Calculated properties

bare W(110) surface, reaction C4H11O3Si* + H2 → Si(nBu)(OH)3 + H* at a full inhibitor layer of butyltrihydroxysilane (bound by Si(nBu)(OH)3 → SiC4H11O3* + ½ H2; 5.4 per nm²), at a gas pressure of 10 Pa, in a 1.48 nm² simulation cell by transition-state theory on rev-vdW-DF2//r²SCAN+rVV10 (remark: r2SCAN+rVV10 missed its lab check on layers' densities and losses; a higher saddle may lie on the way; may be too slow, as its settled product isn't used) => common logarithm of the rate coefficient for the reverse process (per second) at 250 °C 9.9, log10 of the reactive sticking coefficient at 250 °C -17.1
bare Co(0001) surface, reaction Ru(acac)2(CO)2 → C12H13O6Ru* + H* (by C-H scission; Ru(acac)2(CO)2 = bis(acetylacetonato)dicarbonylruthenium), at a gas pressure of 10 Pa, in a 1.47 nm² simulation cell by transition-state theory on r²SCAN+rVV10 (remark: this method missed its lab check on sticking probabilities; a higher saddle may lie on the way; an unconfirmed saddle; from a constrained structure, not a true saddle) => common logarithm of the rate coefficient for the reverse process (per second) at 250 °C 4.4, log10 of the reactive sticking coefficient at 250 °C 0.0
clean (100)-oriented TiN surface, reaction [C4H3S]* + Mo(CO)6 → [C4H3S]Mo(CO)5* + CO at a full inhibitor layer of thiophene (bound by thiophene → C4H3S* + ½ H2; 3.9 per nm²), at a gas pressure of 10 Pa, in a 1.78 nm² simulation cell by transition-state theory on r²SCAN+rVV10 (remark: not checked against measurements; other bonds change too; with estimated vibrations) => common logarithm of the rate coefficient for the reverse process (per second) at 250 °C 12.7
wurtzite CoO(0001) with 5.7 bridging OH per nm² (a model of native cobalt oxide), reaction [C2H5O]* + Hf(NMe2)4 → NMe2* + [C2H5O]Hf(NMe2)3 (Hf(NMe2)4 = tetrakis(dimethylamido)hafnium) at a full inhibitor layer of ethanol (bound by EtOH + OH* → C2H5O* + H2O; 5.7 per nm²), less one molecule per cell,, at a gas pressure of 10 Pa, in a 1.40 nm² simulation cell by transition-state theory on rev-vdW-DF2//r²SCAN+rVV10 (remark: not checked against measurements; from a constrained structure, not a true saddle; in the adsorbed product the ligand only bridges to the surface; other bonds change too; this method nearly closes the oxide's gap; with estimated vibrations) => common logarithm of the rate coefficient for the reverse process (per second) at 250 °C 6.8
β-Si3N4(0001) with 6.0 OH and 6.0 NH per nm², carrying the product of O-H* + Mo(NMe2)4 → O-Mo(NMe2)3* + HNMe2, reaction Mo(NMe2)3* + H2 → MoH(NMe2)2* + HNMe2, at a gas pressure of 10 Pa, in a 1.50 nm² simulation cell by transition-state theory on rev-vdW-DF2//r²SCAN+rVV10 (remark: not checked against measurements; the precursor's own reaction is doubtful; the slab has a lower form) => common logarithm of the rate coefficient for the reverse process (per second) at 250 °C 8.3, log10 of the reactive sticking coefficient at 250 °C -13.6
hexagonal-phase La2O3(0001) hydroxylated to 10.0 OH groups/nm², reaction O-H* + Ru(EtCp)2 → O-Ru(EtCp)* + EtCpH (Ru(EtCp)2 = bis(ethylcyclopentadienyl)ruthenium) at a full inhibitor layer of aniline (bound by aniline + OH* → C6H6N* + H2O; 3.3 per nm²), less one molecule per cell,, at a gas pressure of 10 Pa, in a 1.20 nm² simulation cell by transition-state theory on optB88-vdW//r²SCAN+rVV10 (remark: not checked against measurements; other bonds change too; the slab has a lower form; the surface has many forms, and lower ones may exist; with estimated vibrations) => common logarithm of the rate coefficient for the reverse process (per second) at 250 °C 10.3
bare Ru(0001) surface, reaction Ir(MeCp)(chd) → Ir(chd)* + MeCp* (Ir(MeCp)(chd) = (1,3-cyclohexadiene)(methylcyclopentadienyl)iridium), at a gas pressure of 10 Pa, in a 1.01 nm² simulation cell by transition-state theory on optB88-vdW//r²SCAN+rVV10 (remark: r2SCAN+rVV10 missed its lab check on sticking probabilities; a higher saddle may lie on the way; crowded by its periodic images) => common logarithm of the rate coefficient for the reverse process (per second) at 250 °C 4.9, log10 of the reactive sticking coefficient at 250 °C 0.0
hydroxylated m-HfO2(-111) (2.3 terminal OH/nm², 2.3 bridging OH/nm²), reaction O-H* + RuO4 → O-RuO3(OH)*, at a gas pressure of 10 Pa, in a 1.31 nm² simulation cell by transition-state theory on rev-vdW-DF2//r²SCAN+rVV10 (remark: this method missed its lab check on sticking probabilities; a lower path may exist; other bonds change too; the reference surface relaxed to a lower form; the surface rearranged as it relaxed) => common logarithm of the rate coefficient for the reverse process (per second) at 250 °C 7.3
bare Mo(110) surface, reaction C4H9S* → C4H9* + S* at a full inhibitor layer of butanethiol (bound by BuSH → C4H9S* + ½ H2; 5.9 per nm²), A = 1.54 nm² per cell by transition-state theory on optB88-vdW//r²SCAN+rVV10 (remark: r2SCAN+rVV10 missed its lab check on layers' densities and losses; a structure isn't fully relaxed; the products may lie far above their lowest places; with estimated vibrations) => common logarithm of the rate coefficient for the reverse process (per second) at 250 °C 4.2
amorphous Al2O3 with 7.2 OH per 100 Å² of surface, reaction C8H11O3Si* + H2 → C8H12O3Si + H* at a full inhibitor layer of trimethoxy(phenyl)silane (bound by SiPh(OMe)3 + H* → SiC8H11O2* + CH4O; 1.8 per nm²), at a gas pressure of 10 Pa, in a 1.11 nm² simulation cell by transition-state theory on optB88-vdW//r²SCAN+rVV10 (remark: r2SCAN+rVV10 missed its lab check on layers' densities and losses; crowded by its periodic images; one patch of a glass that a learned potential made; other bonds change too; the slab has a lower form; with estimated vibrations) => common logarithm of the rate coefficient for the reverse process (per second) at 250 °C 9.9
bare TaN(100), cubic phase, distorted, reaction Hf(NMe2)4 → C8H23HfN4* + H* (by C-H scission, on the surface's metal atoms; Hf(NMe2)4 = tetrakis(dimethylamido)hafnium) at a full inhibitor layer of (dimethylamino)trimethylsilane (bound by SiMe3(NMe2) → SiC5H14N* + ½ H2; 1.9 per nm²), less one molecule per cell,, at a gas pressure of 10 Pa, in a 1.54 nm² simulation cell by transition-state theory on r²SCAN+rVV10 (remark: not checked against measurements; no path to this product was searched; the ideal slab's distortion is peculiar to this cell; with estimated vibrations) => common logarithm of the rate coefficient for the reverse process (per second) at 250 °C -1.6
bare Cu(111) surface, reaction [C4H9S]* + Cu(hfac)2 → hfac* + [C4H9S]Cu(hfac)* (Cu(hfac)2 = bis(hexafluoroacetylacetonato)copper) at a full inhibitor layer of butanethiol (bound by BuSH → C4H9S* + ½ H2; 6.1 per nm²), at a gas pressure of 10 Pa, in a 1.48 nm² simulation cell by transition-state theory on optB88-vdW//r²SCAN+rVV10 (remark: not checked against measurements; a higher saddle may lie on the way; a product has no bond to the surface, and might desorb; a surface atom is drawn up, over an unknown barrier; an inhibitor lifts off the surface, over an unknown barrier; from a constrained structure, not a true saddle; includes a rearrangement of the surface; the top may be a constrained point on the way into the layer; with estimated vibrations) => common logarithm of the rate coefficient for the reverse process (per second) at 250 °C 2.3